Simulation summary

* ordered GaTe0.5S0.5 (space group P63mc): DFT (LDA) incompressibility 32 GPa
* GaTiSi (space group Cmcm), (001) biaxial strain, ε = -1.2%: SevenNet-0 (machine-learned potential) frequency of the lowest Γ-point optical mode (negative values denote imaginary frequencies) 66.83 cm-1
* Al4PtCuTa4 (space group Amm2): DFT-PBEsol E_form -0.33 eV/atom
* BiInSb2O6 (space group Pc): PBEsol+D3(BJ) electron band mass 0.55 m_e
* Ca2PdZn2 (space group Immm): DFT-PBEsol (remark: without LO-TO splitting) highest-frequency Γ mode without LO–TO splitting 228 cm-1
* CaLa2HfO6 (space group R3): SevenNet-l3i5 (machine-learned potential) GH 53.04 GPa, modulus of elasticity (Hill average) 136.0 GPa, C11 218.6 GPa, C12 104.9 GPa, C13 59.11 GPa, C33 118.3 GPa
* AgLuFr2I5Br (space group I4mm): DFT-r2SCAN electron band mass 0.25 m_e
* PbBa2S3 (space group P-3m1): TASK calculated electronic band gap 3.31 eV
* CaLa2AgAl3Ge2 (space group Amm2): DFT-HSE06 electronic density of states near the Fermi level (within about 0.2 eV) 0.359 states/eV per atom
* B4AsP3 (space group Cm): DFT-HSE06 largest normal-mode wavenumber at the simulation cell's Brillouin-zone center 813.4 cm-1, enthalpy of mixing ΔH_mix from the P63mc end members BAs and BP 13.51 meV atom⁻¹
* NbCoCu4 (space group F-43m): SevenNet-0 (machine-learned potential) longitudinal acoustic velocity (polycrystalline average) 4.647 km s⁻¹, shear sound speed (polycrystalline) 2.018 km s⁻¹, Debye temperature (elastic) 291.7 K
* GaAs (space group P42/mnm), (001) biaxial strain, ε = +3.6%: GFN1-xTB (tight binding) strain energy per atom 18.51 meV atom⁻¹, mean biaxial stress (tension positive) 3.194 GPa